DFT results

α-cristobalite SiO2(101) with a single-silanol density of 4.9 nm⁻², band of the Si-O stretch of O bonded to Hf and Si (mixed with the Hf-O stretch of O bonded to Hf and Si; one mode per cell) at the reacting site after the step O-HfCl3* + O → O-HfOCl2* + Cl (earlier: HfCl4 binds at O-H and loses Cl as HCl), 1.6 nm² cell / rev-vdW-DF2 (remark: such values missed their lab check in r2SCAN+rVV10; the product may have lower forms) / vibrational frequency in the harmonic approximation: 980 cm-1